Crystal & Space group & Case & Theory & Remark & Result \\
\hline
CoSi2 & Fm-3m & off-center O on Si's site & r2SCAN & not checked against measurements & E$_f$ − E$_f$,min for O sites, Co-rich limit bounded by zero native defect formation energy 1.68 eV \\
β-Si$_3$N$_4$(0001) with a mixed termination of 6.0 NH$_2$ nm⁻² and 6.0 NH nm⁻² & - & etch step (*N)2(*NH)SiH + H2O(g) → (*N)2SiH(OH)···*NH2 (H2O adding across the Si-N back bond (to *NH)), in-plane cell area of 1.50 nm² & HSE06-D3(BJ)//r²SCAN+rVV10 with a CCSD(T) cluster correction & r2SCAN+rVV10 missed its lab check on barriers & activation energy from the adsorbed state 1.93 eV \\
α-cristobalite SiO$_2$(101) at a hydroxyl coverage of 4.9 nm⁻² (one OH per silanol Si) & - & reaction O-GaEt2* + OH → O-GaEt(CH2CH2)* + H2O (hydrogen abstraction by a radical; following O-H* + GaEt3 → O-GaEt2* + C2H6; the grafted Ga is bonded to one O and one OH of the surface), simulation cell of area 1.63 nm² & r²SCAN+rVV10 & - & reaction zero-point energy change ΔZPE (infinitely separated reactants to infinitely separated products) -0.04 eV \\
wurtzite gallium nitride & P6$_3$mc & (Ca$_\text{Ga}$ + Fe$_\text{Ga}$) complex, charge 0, spin 2, about Cs symmetry, nucleus: Ga with 4 N at 1.94 to 1.96 Å, 3.21 Å from the atom with the most spin, mean of 2 alike & r²SCAN on HSE06 geometries & the isotropic part lacks core polarization; in a test radical the isotropic part was over 25% off the all-electron value & A$_{iso}$(⁶⁹Ga) 11.0 MHz; ⁶⁹Ga anisotropic hyperfine parameter b (A∥ = a + 2b) 1.59 MHz \\